Calculated properties

AgBGeO4 in I-4, #82 / PBEsol / computed band gap 1.59 eV
Ti3CuAl2 in P3m1, #156 / HSE12s+SOC / DOS near EF (about ±0.2 eV) 0.839 states/eV per atom